First-principles data

| Formula | Symmetry | Method | Result |
|---|---|---|---|
| CaTi₃Bi₄ intermetallic | Fmmm, no. 69 | r2SCAN | ρλ product along the least favorable axis 590 ×10⁻¹⁶ Ω m² |
| manganese aluminum | Pnma, no. 62 | r2SCAN | ρλ product along the least favorable axis 19.4 ×10⁻¹⁶ Ω m²; transport spin polarization P_t 61 % |